| formula | space group | system | method | remark | formation energy [eV] |
|---|---|---|---|---|---|
| Sc10Sb3As3 | P-62m | neutral Sc-on-Sb antisite, 32-atom cell, from the pure elements | DFT-PBEsol | - | 3.7 |
| BaCaTa2O6 | P4/mmm | neutral vacant calcium site (Vac_Ca), 40-atom cell, chemical potentials of the pure elements | DFT-PBEsol | doubtful | 0.7 |
| L12 ScIr3 | Pm-3m | neutral vacant iridium site (Vac_Ir), 32-atom cell, Sc-rich growth conditions | hybrid DFT (HSE06) | doubtful: it includes the strain energy of another functional's geometry | 1.5 |
| Ga2Al4N5P | P3m1 | neutral N interstitial, 36-atom cell, from the pure elements | DFT (r2SCAN) | - | -0.6 |
| ThTl2F6 | P-62m | neutral Tl vacancy, 27-atom cell, from the pure elements | SevenNet-0 (machine-learned potential) | - | 1.8 |
| HgZn2Se2Te | P3m1 | neutral antisite selenium on the mercury sublattice (Se_Hg), 24-atom cell, chemical potentials of the pure elements | PET-OMAD-S+D3(BJ) (machine-learned potential) | - | 1.6 |
| Fr2MoOCl5 | I4mm | neutral vacant oxygen site (Vac_O), 36-atom cell, chemical potentials of the pure elements | r2SCAN+rVV10 | - | 3.3 |
| NiCu15 | P-6m2 | neutral vacant copper site (Vac_Cu) (site 3 of 5), 48-atom cell, Cu-rich growth conditions | SOGGA11 | doubtful: it includes the strain energy of another functional's geometry | 0.5 |
| Ta5Mo3 | Pmm2 | neutral antisite tantalum on the molybdenum sublattice (Ta_Mo) (next to 4 Mo and 4 Ta), 32-atom cell, Mo-rich growth conditions | r2SCAN+SOC | doubtful: it includes the strain energy of another functional's geometry | 0.4 |
| ZrPdIn5 | P4/mmm | neutral vacant palladium site (Vac_Pd), 28-atom cell, chemical potentials of the pure elements | AM05 | doubtful: it includes the strain energy of another functional's geometry | 1.4 |
| TiTa2AlC2 | P63/mmc | neutral C vacancy, 48-atom cell, from the pure elements | GAM | doubtful: it includes the strain energy of another functional's geometry | 0.7 |
| ZrTa4C5 | I4/mmm | neutral vacant zirconium site (Vac_Zr), 50-atom cell, chemical potentials of the pure elements | MACE-MPA-0 (machine-learned potential) | - | 5.6 |
| TaPtSSe3 | P3m1 | neutral antisite selenium on the sulfur sublattice (Se_S), 24-atom cell, chemical potentials of the pure elements | r2SCAN+D3(BJ) | - | 0.4 |
| Au5Al | P-62m | neutral vacant aluminum site (Vac_Al), 36-atom cell, Au-rich growth conditions | DFT-PBEsol | - | 0.6 |
| Ti3Ir | Immm | neutral vacant iridium site (Vac_Ir), 36-atom cell, Ti-rich growth conditions | DFT (r2SCAN) | - | 1.4 |
| ReSeTe | - | neutral antisite tellurium on the selenium sublattice (Te_Se) (site 2 of 2) in a sheet, 36-atom cell, chemical potentials of the pure elements | DFT-PBEsol | - | 0.5 |
| Cd3B2O6 | P-1 | neutral B vacancy (site 1 of 2), 44-atom cell, from the pure elements | DFT (r2SCAN) | - | 9.2 |
| Ta5W2 | R-3m | neutral vacant tungsten site (Vac_W), 28-atom cell, W-rich growth conditions | DFT-PBEsol | - | 3.3 |
| InAl7P3As5 | Cm | neutral vacant arsenic site (Vac_As) (site 3 of 5), 48-atom cell, chemical potentials of the pure elements | SOGGA | doubtful: it includes the strain energy of another functional's geometry | 3.9 |
| PuOsB4 | Cmmm | neutral vacant boron site (Vac_B) (site 3 of 3), 24-atom cell, chemical potentials of the pure elements | DFT (LDA) | not the ground state; doubtful: it includes the strain energy of another functional's geometry | 1.6 |
| Y4Se3S | Pm-3m | neutral S-on-Se antisite, 32-atom cell, from the pure elements | DFT (r2SCAN) | - | -0.6 |
| CaIrNi | C2/m | neutral Ir vacancy, 36-atom cell, from the pure elements | PET-MAD-S 1.6 (machine-learned potential) | - | 2.0 |
| CsRbAgSb | P21/m | neutral native silver interstitial (Ag_i), 32-atom cell, chemical potentials of the pure elements | vdW-DF3-opt1 | doubtful: it includes the strain energy of another functional's geometry | 1.6 |
| LaYSeS | R3m | neutral Y vacancy, 28-atom cell, from the pure elements | PET-OMat-S (machine-learned potential) | - | 1.7 |